formula & symmetry & system & functional & remark & result \\
\hline
CH3NCH(a) → CH3N(a) + CH(a) on the Si-terminated (111) surface of TiSi2 with the C54 structure & - & - & r²SCAN+rVV10//rev-vdW-DF2 & the same calculation in rev-vdW-DF2 missed its lab check; the surface itself rearranges & activation barrier from the adsorbed reactant 0.93 eV \\
amorphous phase of In-Ga-Zn-O with 10:1:1 cation stoichiometry & - & O atom (bonded to 2 In and 1 Ga; 2.81 Å from the defect) at an O vacancy holding two H (charge +2; as one H on metal and a hydroxyl; the missing O was bonded to 2 In, 1 Ga and 1 Zn; nearest metals In at 2.1 Å, Zn at 2.2 Å, In at 2.2 Å, Ga at 2.4 Å and Ga at 3.7 Å) & HSE06 on r²SCAN geometries & such values missed their lab check; a learned potential made the glass & quadrupole coupling C_Q of ¹⁷O 6.12 MHz \\
Ni2ZnGe & Fm-3m & grain-boundary-free, perfectly rough surfaces (p = 0), orientationally averaged & r²SCAN + a Boltzmann size-effect model & not checked against measurements; its bulk resistivity comes from a calculation that missed its lab check & square-wire resistivity at 295 K (5 nm wide) 29.7 μΩ cm; square-wire resistivity at 295 K (10 nm wide) 22.0 μΩ cm; square-wire resistivity at 295 K (20 nm wide) 18.0 μΩ cm; square-wire resistivity at 295 K (50 nm wide) 15.7 μΩ cm \\
orthorhombic Pca2₁ ZrO2 & - & (001) layer strained biaxially by 0%, no domain walls, long axis as 1 and polarization direction as 3, fluorite taken as the nonpolar reference & LDA & not checked against measurements & piezoelectric constant d33,f of a clamped film (along its normal) -4.77 pm/V \\
reaction CF3OCF3(g) → CF3OCF2(g) + F(g) & - & parent molecule: bis(trifluoromethyl) ether & PBE0-D3(BJ)//ωB97X-D3(BJ) & not checked against measurements & bond dissociation energy at 0 K 5.22 eV \\
O2 as a molecular interstitial in an amorphous InGaZnO4 matrix & - & site bordering a void, geometry at charge 0: spin-triplet O2, both O atoms without metal bonds & HSE06 & a learned potential made the glass; not checked against measurements, and a related check on crystals missed; one site in one model; includes a lasting rearrangement of the glass & transition level below conduction band (0/-2) 0.62 eV; transition level below conduction band (0/-1) 1.00 eV \\
adsorbed CHCCHCHC on the Al-terminated γ-TiAl(110) surface & - & - & rev-vdW-DF2 & - & net Bader charge on the adsorbate -4.35 e; work function change on adsorption (one adsorbate per 1.37 nm²) -0.31 eV; highest harmonic wavenumber of the adsorbate 2980 cm-1 \\
amorphous HfO2 surface bearing 6.7 OH groups per nm² & - & tetrakis(dimethylamido)hafnium adsorbed on a full inhibitor layer of bis(dimethylamino)dimethylsilane (bound by SiMe2(NMe2)2 + H* → SiC4H12N* + C2H7N; 1.7 per nm²), less one molecule per cell,, supercell area 1.19 nm², p_gas = 10 Pa & transition-state theory on optB88-vdW//r²SCAN+rVV10 & not checked against measurements; one patch of a glass that a learned potential made; with estimated vibrations & log10 of the equilibrium fractional coverage by the intact molecule, ignoring reactions (250 °C) -0.2 \\
gas-phase reaction GeH3 → GeH2 + H & - & - & r²SCAN-D4//PBE0-D3(BJ) & - & bond dissociation enthalpy at 298 K 260.9 kJ/mol \\
amorphous Al2O3 with 7.2 OH per nm² & - & inhibitor layer of ethanol (bound by EtOH + OH* → C2H5O* + H2O), 1.11 nm² cell & rev-vdW-DF2//r²SCAN+rVV10 & r2SCAN+rVV10 missed its lab check on layers' densities and losses; one patch of a glass that a learned potential made; the slab has a lower form & reaction energy per added molecule (from 0 to 0.9 per nm²) -0.21 eV; reaction energy per added molecule (from 0.9 to 1.8 per nm²) -0.14 eV; reaction energy per added molecule (from 1.8 to 2.7 per nm²) -0.13 eV; reaction energy per added molecule (from 2.7 to 3.6 per nm²) -0.16 eV; reaction energy per added molecule (from 3.6 to 4.5 per nm²) 0.09 eV; reaction energy per added molecule (from 4.5 to 5.4 per nm²) 0.25 eV \\
elementary step cyclo[CH2CH2CH2CHCH]* → cyclo[CH2CH2CHCHCH]* + H* on the Rh(211) surface & - & - & rev-vdW-DF2 & - & C-H distance in the transition state (breaking bond) 1.40 Å; magnitude of the transition state's imaginary frequency (rigid slab) 593 cm-1; net Bader charge on the adsorbate in the transition state -0.03 e; zero-point correction to the forward barrier -0.13 eV \\
interstitial hydrogen in amorphous indium tin oxide (In:Sn = 9:1) & - & S5 (153-atom structural model) & HSE06 (relaxed in HSE06) & a learned potential made the glass; not checked against measurements; the RPA puts such levels lower in energy & transition level below conduction band (+1/-1, between each charge's most stable site, counting only the hydride at -1) -1.50 eV; transition level below conduction band (+1/-1, between each charge's most stable site) -1.19 eV \\
monoclinic HfO2, space group P21/c, with Si substituted on 12.5% of the cation sublattice & - & fully relaxed, single Hf28Si4O64 SQS & LDA & the monoclinic phase is strongly distorted & mean static permittivity (at fixed strain) 17.9; lowest principal static permittivity (at fixed strain) 15.1; middle principal static permittivity (at fixed strain) 18.5; highest principal static permittivity (at fixed strain) 20.2 \\
clean Ir(111) & - & O atom (in MoO2; bonded to Mo) of the adsorbed product of the step MoO2Cl* → MoO2* + Cl* (earlier: MoO2Cl2 dissociates at its bond to Cl), surface concentration Γ = 0.98 nm⁻² & RPBE ΔSCF on r²SCAN+rVV10 geometries & its lab check passed, but had no case like this; the product may have lower forms & core-level O 1s binding energy (from the Fermi level, calibrated to one measured line) 529.11 eV \\
C & Fd-3m & H on C's site, neutral, 1 unpaired electron, H relaxed off the site, 1e20 defects/cm³ & PBEsol (partly with r²SCAN force constants) + T-matrix and Boltzmann transport & the same calculation in r2SCAN missed its lab check; leaves out scattering by the defect's spin or reorientation; from a small supercell, whose images affect the defect strongly & mean phonon-defect scattering rate from the mass change alone (4 THz) 0.036 ns⁻¹; mean phonon-defect scattering rate from the mass change alone (6 THz) 0.18 ns⁻¹; mean phonon-defect scattering rate from the mass change alone (8 THz) 0.54 ns⁻¹; mean phonon-defect scattering rate from the mass change alone (12 THz) 2.6 ns⁻¹; mean phonon-defect scattering rate from the mass change alone (16 THz) 9.2 ns⁻¹; mean phonon-defect scattering rate from the mass change alone (24 THz) 39 ns⁻¹ \\
dissociative ionization of gaseous Ta(SH)4 by electron impact to give Ta(SH)3 + SH⁺ + 2 e⁻ & - & - & ωB97M-V//ωB97X-D3(BJ) & not checked against measurements; a ground state's spin is unsure & thermochemical threshold energy at 0 K 14.05 eV \\